Calculated properties

At the r2SCAN meta-GGA level, rhombohedral As2BGa (#160) shows a lattice parameter along the a axis of 3.696 Å, a unit cell dimension c of 18.40 Å, a calculated density of 5.271 g/cm^3, an average nearest-neighbor distance ⟨d_NN⟩ of 2.179 Å, a shortest B–X distance (X in the first shell) of 2.069 Å and a longest center-to-vertex distance in the B coordination polyhedron of 2.231 Å.